hydroxylated α-cristobalite SiO2(101) with 4.9 single silanols per nm², reaction O-SiMe3* + GaMe3 → O-GaMe2* + SiMe4 (inhibitor's displacement; following O-H* + SiMe3(NMe2) → O-SiMe3* + HNMe2; the grafted Si is bonded to one O of the surface), 1.63 nm² cell
functional: r2SCAN+rVV10
remark: not checked against measurements
barrier height referenced to the adsorbed state: 2.56 eV
transition-state energy relative to the separated reactants: 1.70 eV
Eb,rev referenced to the adsorbed products: 2.15 eV
overall activation energy, largest rise from any state to a later one, with desorption included: 2.56 eV